{"formula": "Ca3B2C4N4", "sg": "C2/m", "xc": "r2SCAN+rVV10", "remark": "without LO-TO splitting", "highest zone-center phonon frequency [cm-1]": 1961}
{"formula": "triclinic TaTlBr₆Cl₂", "sg": "P-1, no. 2", "xc": "r2SCAN+rVV10", "remark": "without LO-TO splitting", "highest zone-center phonon frequency [cm-1]": 353}